Calculated properties

TASK on r²SCAN geometries run on InAlP2 (space group P-4m2) with 12.5% of the Al atoms replaced by C (1.4×10²¹ cm⁻³), ordered (non-random) alloy, ordered array of neutral dopants, undoped-host r2SCAN cell, site point group Cs, SOC off (remark: not checked against measurements; another form is close in energy, and other methods may prefer it; the valence band edge is ill-defined) finished: calculated mean energy of the fourth-lowest minority-spin impurity band in the gap (above the valence band edge) = 2.72 eV, calculated bottom of the fourth-lowest minority-spin impurity band in the gap (above the valence band edge) = 2.20 eV, calculated top of the fourth-lowest minority-spin impurity band in the gap (above the valence band edge) = 3.00 eV, filling of the fourth-lowest minority-spin impurity band in the gap = 0.0 %, share on C of the fourth-lowest minority-spin impurity band in the gap = 6.0 %, share on C's neighbors of the fourth-lowest minority-spin impurity band in the gap = 21 %